First-principles data

With ωB97X-D3(BJ) (ωB97X-V for some structures), we obtain for the MoH₂Cl₃···AlH₂Cl product complex formed by gas-phase ligand exchange between MoHCl₄ and AlH₃ (total electron spin 1/2) an entropy relative to the separated reactants at 298 K and 1 bar of -145.8 J/(mol K).
Calculations on a Zn atom (neighbours O at 2.00, 2.07, 2.15 and 2.34 Å; H at 1.64 Å; nearest metal In at 3.02 Å; 1.64 Å from the defect) at an O vacancy holding one H (charge -1; as H on metal; the missing O was bonded to 1 In and 3 Zn; nearest metals Zn at 1.7 Å, In at 1.8 Å, Zn at 2.2 Å, Zn at 2.5 Å and Zn at 3.5 Å) in a-In–Ga–Zn–O with cation ratio In:Ga:Zn = 1:1:2 with r2SCAN ΔSCF (remark: not checked against measurements; a learned potential made the glass; it may ionize in a larger cell; metals trap two of the electrons, and in HSE06 such forms are almost never as stable as charge +1; without the cell's charged background, about 0.2 eV higher per unit of positive charge) yield a Zn 2p XPS binding energy shift vs. the mean over Zn atoms in the defect-free film of 0.06 eV.
Calculations on an O atom (bonded to 1 In and 2 Ga; 3.65 Å from the defect) at an O vacancy (charge 0; the missing O was bonded to 1 In and 2 Ga; nearest metals Ga at 1.4 Å, Ga at 1.5 Å, In at 3.3 Å, In at 3.4 Å and Ga at 3.5 Å) in a-In–Ga–Zn–O with cation ratio In:Ga:Zn = 1:2:1 with r2SCAN (remark: not checked against measurements; a learned potential made the glass; includes a lasting rearrangement of the glass; with the core hole its sign may differ) yield an initial-state O 1s core-level binding energy shift relative to the O average in the defect-free film of 0.16 eV and an initial-state O 1s core-level binding energy shift relative to the same atom in the defect-free structure of -0.32 eV.
Calculations on one Nb_Si substitutional defect at 0.3 Å depth under the C49-TiSi₂(021) surface with Si termination (a shortest, c intermediate, b longest axis) with RPBE on rescaled rev-vdW-DF2 geometries (remark: the same calculation in rev-vdW-DF2 missed its lab check on pure metals; the real surface would probably be partly covered by its own adatoms) yield an E_sub (Nb replacing Si, solid Nb and Si as references) of 1.38 eV and a segregation energy E_seg with respect to the same type of site at a depth of 5.1 Å (negative if this site is favoured) of -0.65 eV.